solid Sn3(Me)6S3, crystal of discrete molecules packed in P21/c, 8 f.u. in the primitive cell; rev-vdW-DF2; ⟨Sn–S⟩: 2.451 angstrom; ⟨Sn–C⟩: 2.159 angstrom; shortest intermolecular S···H distance: 2.71 angstrom; shortest intermolecular S···S distance: 3.43 angstrom; shortest intermolecular S···C distance: 3.46 angstrom; shortest intermolecular Sn···S distance: 3.53 angstrom
2H-WSe2 (P63/mmc) substitutionally doped with tantalum to 3.2×10²⁰ cm⁻³ (2% of the tungsten sites), layered bulk, neutral dopants in a periodic supercell, undoped r2SCAN+rVV10 lattice parameters, without SOC; TASK on r2SCAN+rVV10 geometries (remark: not checked against measurements); host-core-aligned shift of the valence band maximum (VBM) with doping: 0.049 eV; VBM spectral weight: 96 %; tantalum character of the valence band edge: 2.6 %; ΔE_CBM (doped minus undoped, host cores aligned): 0.017 eV; unfolded weight at the conduction band edge Ec: 99 %; Ta share of the CB edge: 0.3 %
2H-WS2 in P63/mmc, interstitial Au; DD-RSH-CAM (remark: a lower state may be missing; a charge may not be stable; this method missed its lab check on levels); zero-phonon line energy E_ZPL for capture of a hole by the defect with charge 0: 1.23 eV; relaxation energy for hole capture in charge state 0: 0.14 eV; PL peak position for radiative hole capture by the 0 charge state: 1.08 eV; emission FWHM at 300 K for hole capture in charge state 0: 0.21 eV
gaseous bis(acetylacetonato)tin (Sn(acac)2), O atom (bonded to C and Sn; one of 4 alike), isolated molecule; r2SCAN ΔSCF on r2SCAN+rVV10 geometries; vacuum-referenced O 1s core-level binding energy calibrated against one experimental peak: 536.69 eV; oxygen 1s core-electron binding energy shift (ΔCEBE) from O bonded to 2 H in gaseous H2O: -3.21 eV; O 1s XPS shift due to initial-state effects, relative to O with 2 bonded H neighbors in H2O vapor: -0.46 eV; screening contribution to the O 1s binding energy shift with respect to O bound to 2 H atoms in gaseous H2O: -2.75 eV
the gas-phase reaction MoH2Cp2 + Si(OH)2(OSiH3)2 → MoH(OSi(OH)(OSiH3)2)Cp2 + H2, second reactant: a molecular model of a geminal silanol; surface modeled: silica; ωB97M-V//ωB97X-D3(BJ) (remark: not checked against measurements); ΔH of reaction at 298 K: -13.3 kJ mol⁻¹; Gibbs free energy of reaction at 100 °C and 1 bar: 19.9 kJ mol⁻¹; Gibbs free energy of reaction at 200 °C and 1 bar: 28.9 kJ mol⁻¹; Gibbs free energy of reaction at 300 °C and 1 bar: 37.6 kJ mol⁻¹; Gibbs free energy of reaction at 400 °C and 1 bar: 46.2 kJ mol⁻¹
amorphous InGaZnO4 with a low mass density of 5.24 g cm⁻³, Zn atom (bonded to 4 O at 1.88 to 1.99 Å), sample 1, generated by quenching, no defect introduced; r2SCAN with semicore states (remark: such values missed their lab check; a learned potential made the glass); C_Q(⁶⁷Zn): -21.9 MHz
elementary step *SiI2OC(CH3)(CHC(CH3)(O)) → *acac + *SiI2 over RuSi(110) (CsCl-type, Ru/Si-terminated), acac: acetylacetonate; harmonic transition-state theory on optB88-vdW//rev-vdW-DF2 (remark: the same calculation in rev-vdW-DF2 missed its lab check on barriers); log₁₀ of the forward rate constant kf (s⁻¹) at 200 °C: 2.4; log₁₀ of the forward rate constant kf (s⁻¹) at 300 °C: 4.2; log₁₀ of the forward rate constant kf (s⁻¹) at 400 °C: 5.4; base-10 logarithm of the per-site reverse rate constant in s⁻¹ at 300 °C and unit coverages: 9.8
cubic Nb in Im-3m, no. 229, freestanding [111]-oriented nanowire, 1.97 nm in diameter,, 48-atom repeat unit; RPBE on rescaled r2SCAN geometries; g(EF), electronic density of states per atom at the Fermi level: 1.31 states/(eV atom)
beta-Si3N4, defect pair of a vacancy on the N sublattice and H at an interstitial site, charge -1, spin 1/2, on the N site with 3 Si at a mean 1.74 Å, about C1 symmetry, nucleus: Si with 3 N at 1.79 to 1.82 Å, 2.79 Å from the atom with the most spin; HSE (remark: this charge is never the stable one); atomic spin population (Voronoi partitioning): 0.133 electrons; l = 0 projected spin population in the atom's PAW sphere: -0.004 electrons; site-projected net spin of p character (PAW sphere): 0.017 electrons; d-orbital spin population in the atom's PAW sphere: 0.022 electrons
Sr-doped, O-deficient tetragonal ZrO2 (P42/nmc) with Sr on 3.12% of cation sites and compensating vacancies on 1.56% of O sites, εxx = εyy = -3% referred to the polar phase's (001) plane, this phase's own lowest-energy orientation, one SQS realization, Zr31SrO63; HSE06 on r2SCAN+rVV10 geometries (remark: not checked against measurements); highest occupied state relative to that of the polar Pca2_1 film (anion alignment): 0.00 eV; CBM relative to the polar Pca21 film's CBM, anion-aligned: 0.23 eV
tin at the coincidence-lattice interface of copper (111) with the nitrogen-terminated (0001) face of WC-type TaN, area per solute 0.66 nm², supercell with 4:3 surface cells, rotation angle 30°, in-plane strains in TaN of -0.6% and -0.6%; r²SCAN (remark: not checked against measurements; an idealized interface, with no sites tried inside the TaN; may not be fully relaxed; the fracture surfaces are metastable); free-surface segregation energy, solute on the TaN fracture surface, referenced to a substitutional site in bulk copper (negative if bound): -1.94 eV
gas-phase ion-pair formation e⁻ + Ru(acac)2(CO) → Ru(acac)2⁻ + CO⁺ + e⁻, acac: acetylacetonato; B2GP-PLYP-D3(BJ)//ωB97X-D3(BJ) (remark: not checked against measurements); thermochemical threshold at 0 K: 14.69 eV
dissociation of As(NH2)⁺ into As and NH2⁺ in the gas phase; ωB97M-V//ωB97X-D3(BJ) (remark: not checked against measurements); reaction energy for dissociation at 0 K: 6.31 eV
Si dangling bond (backed by three N) with P in place of the Si near the interface of Si3N4 on the polar faces of GaN, interface 2, GaN (000-1) (N face)/amorphous Si3N4, d = 1.0 Å into the Si3N4; r²SCAN (remark: one site in one model; one charge is only metastable; the glass itself may hold the carrier; the same calculation in HSE06 missed its lab check); thermodynamic charge transition level ε(0/-1) referenced to the GaN valence band maximum: 2.52 eV
alpha-quartz SiO2 in P3221, Fe on Si's site, charge 0, spin 2, about C2 symmetry, nucleus: Si with 4 O at 1.60 to 1.62 Å, 3.2 Å from the atom with the most spin, mean of 2 alike; HSE; atomic spin population (Voronoi partitioning): 0.014 electrons; l = 0 projected spin population in the atom's PAW sphere: 0.004 electrons; site-projected net spin of p character (PAW sphere): 0.007 electrons; d-orbital spin population in the atom's PAW sphere: 0.004 electrons
the gas-phase ion-pair formation e⁻ + SiHEt → SiH⁻ + C2H5⁺ + e⁻; B2GP-PLYP-D3(BJ)//ωB97X-D3(BJ) (remark: not checked against measurements); thermochemical threshold at 0 K: 9.77 eV